Calculated properties

| Compound | System | Functional | Remark | Equilibrium charge state for EF = E_VBM of a-InGa3Zn2O8 [e] | Defect charge state with the Fermi level at the conduction band edge of amorphous InGa3Zn2O8 [e] |
|---|---|---|---|---|---|
| nitrogen on the oxygen site near the interface of a-HfO2 on a-InGa3Zn2O8 | 2.3 Å deep in a-InGa3Zn2O8, measured from interface 1 | DFT (r2SCAN) | one site in one model; shallow levels aren't counted; includes a wider rearrangement of the stack; a more oxidized form may be more stable; its depth differs with its charge | 5 | -1 |